Q: What does OFR2 give for a neutral Zn-site vacancy (site 2 of 5) in tetragonal GaLa2Zn7 [No. 115] (relative to the pure elements, supercell of 30 atoms) (remark: doubtful: it includes the strain energy of another functional's geometry)?
A: The formation energy is 1.21 eV.

Task: estimate the DFT (r2SCAN) result for rhombohedral FeHfLiO6Ti [No. 146].
Answer: magnetization M 0.50 μB/atom

Task: estimate the DFT (r2SCAN) result for HfFe6Sn6 [P6/mmm] (remark: not the ground state).
Answer: V/N 17.1 Å^3/atom

Task: estimate the PET-OMat-S (machine-learned potential) result for cubic CrCs3F6 [No. 225].
Answer: Voigt-Reuss-Hill Poisson ratio ν_VRH 0.383

Task: estimate the DFT-PBEsol result for Sn substituting for Ga (site 3 of 5) in Ga5P4Sb [Cm] (1 in 15).
Answer: substitutional energy 1.54 eV

Task: estimate the DFT-PBEsol result for monoclinic AgAuPt3 [No. 8].
Answer: V/N 15.6 Å^3/atom

Task: estimate the hybrid DFT (HSE06) result for a Nb atom occupying a Mo lattice site in cubic GaMo6Si [No. 200] (1 in every 24 substituted) (remark: doubtful: it includes the strain energy of another functional's geometry).
Answer: substitutional energy -0.42 eV

Q: What does SevenNet-0+D3(BJ) (machine-learned potential) give for trigonal ordered Cd0.125Zn0.875S0.75Te0.25 [No. 156]?
A: The isotropic shear modulus μ (Hill approximation) is 19.13 GPa, the Hill-averaged Young's modulus is 52.35 GPa, the second-order elastic constant C11 is 93.02 GPa, the second-order elastic constant C12 is 56.09 GPa, the second-order elastic constant C13 is 46.65 GPa and the second-order elastic constant C33 is 110.6 GPa.